Simulation summary

1. InBP2 (C2/m): DFT-PBE (remark: doubtful: the result may have an error that comes from the set-up or the analysis) mean first-shell distance at the In site 2.407 Å